Within B3PW91, Nb substituting for Hf in SrHfO3 [R-3c] (1 in 6) is found to have a calculated widest gap near the Fermi level of 3.348 eV, a calculated gap between filled and empty levels of 1.319 eV, a net spin moment of the cell of 1 μB and a largest spin moment on one atom of 0.700 μB. Experimentally, undoped SrHfO3 (cubic perovskite, Pm-3m) has a band gap of 6.1 eV. Neutral Ru_{Mo} in Al3Ru4Mo [I4/mmm, #139] (periodic cell with 32 atoms) was studied in r²SCAN, where its mean outward shift of the defect site's first shell of neighbours equals 0.004 Å and its largest shift of a host atom equals 0.012 Å. Within SOGGA, neutral Mg_{Zn} in ordered Mg0.8Zn0.2Cu [P4/mmm, #123] (40 atoms per supercell, pure elements as reference) (remark: doubtful: it includes the strain energy of another functional's geometry) is found to have a defect formation energy of 0.11 eV. Within PBEsol, Ru substituting for Ge (site 3 of 3) in CaGe2O5 [P-1] (1 in 8) (remark: doubtful) is found to have a calculated widest gap near the Fermi level of 1.505 eV.